Simulation summary

r2SCAN run on Bi₂S₃ in P1̄, #2, neutral vacant S site (Va_S) (2-fold site), 30 atoms per supercell finished: mean outward displacement of first-shell atoms from the defect site = -0.242 Å, max. displacement of host atoms = 0.337 Å
HSE06 run on ZnCd₅Se₅Te in Pmm2, #25, neutral vacant Se site (Va_Se) (site 4 of 5), 24 atoms per supercell finished: mean outward displacement of first-shell atoms from the defect site = -0.226 Å, max. displacement of host atoms = 0.938 Å
HSE06 run on PbN₃Cl in P2₁/m, #11, neutral vacant N site (Va_N) (site 1 of 3), 40 atoms per supercell finished: mean outward displacement of first-shell atoms from the defect site = -0.787 Å, max. displacement of host atoms = 0.836 Å
PBEsol run on Pd₁₄FeTa in P4/mmm, #123, neutral vacant Pd site (Va_Pd) (site 5 of 5), 32 atoms per supercell finished: mean outward displacement of first-shell atoms from the defect site = -0.046 Å, max. displacement of host atoms = 0.116 Å
HSE06 run on Rb2ScInCl6 in R-3, neutral Rb vacancy, 30-atom cell finished: mean outward displacement of first-shell atoms from the defect site = 0.277 Å, max. displacement of host atoms = 0.481 Å
r2SCAN run on dittmarite-type KH₂CoPO₅, neutral vacant K site (Va_K), 40 atoms per supercell finished: mean outward displacement of first-shell atoms from the defect site = 0.044 Å, max. displacement of host atoms = 0.330 Å
r2SCAN run on Sn₂CaSb in P4/mmm, #123, neutral Sb-on-Sn antisite (Sb_Sn), 32 atoms per supercell finished: mean outward displacement of first-shell atoms from the defect site = 0.020 Å, max. displacement of host atoms = 0.140 Å
r2SCAN run on Nb₂Ti₂SrO₆ in P4/mmm, #123, neutral Ti-on-Nb antisite (Ti_Nb), 44 atoms per supercell finished: mean outward displacement of first-shell atoms from the defect site = -0.052 Å, max. displacement of host atoms = 0.073 Å